binary-encounter-Bethe (BEB) theory on G0W0 levels//ωB97X-D3(BJ) gives gaseous SiI(NMe2) (name: (dimethylamido)iodosilicon) (remark: not checked against measurements) an electron energy at the peak of the ionization cross section of 62 eV.
binary-encounter-Bethe (BEB) theory on G0W0 levels//ωB97X-D3(BJ) predicts that gaseous CH2FCF2 (name: 1,1,2-trifluoroethyl radical) (remark: not checked against measurements) has an electron energy at the peak of the ionization cross section of 106 eV.
binary-encounter-Bethe (BEB) theory on Hartree-Fock orbitals with an ωB97M-V threshold gives gaseous AsMe2(tBu) (name: (tert-butyl)dimethylarsine) (remark: not checked against measurements) an electron energy at the peak of the ionization cross section of 70 eV.
binary-encounter-Bethe (BEB) theory on G0W0 levels//ωB97X-D3(BJ) gives gaseous AlBr3(OMe2) (name: tribromo(dimethyl ether)aluminium) (remark: not checked against measurements) an electron energy at the peak of the ionization cross section of 65 eV.
binary-encounter-Bethe (BEB) theory on G0W0 levels//ωB97X-D3(BJ) gives gaseous AsCl3 (name: arsenic trichloride) (remark: not checked against measurements) an electron energy at the peak of the ionization cross section of 66 eV.
binary-encounter-Bethe (BEB) theory on G0W0 levels//ωB97X-D3(BJ) predicts that gaseous C2N2 (name: cyanogen) (remark: not checked against measurements) has an electron energy at the peak of the ionization cross section of 88 eV.
binary-encounter-Bethe (BEB) theory on G0W0 levels//ωB97X-D3(BJ) gives gaseous Ge(SH) (name: (sulfanyl)germanium) (remark: not checked against measurements) an electron energy at the peak of the ionization cross section of 52 eV.
binary-encounter-Bethe (BEB) theory on G0W0 levels//ωB97X-D3(BJ) gives gaseous GaF2 (name: gallium difluoride) (remark: not checked against measurements) an electron energy at the peak of the ionization cross section of 112 eV.
binary-encounter-Bethe (BEB) theory on G0W0 levels//ωB97X-D3(BJ) gives gaseous C6H5Br (name: bromobenzene) (remark: not checked against measurements) an electron energy at the peak of the ionization cross section of 69 eV.
binary-encounter-Bethe (BEB) theory on G0W0 levels//ωB97X-D3(BJ) predicts that gaseous Ge(NMe2)3 (name: tris(dimethylamido)germanium) (remark: not checked against measurements) has an electron energy at the peak of the ionization cross section of 70 eV.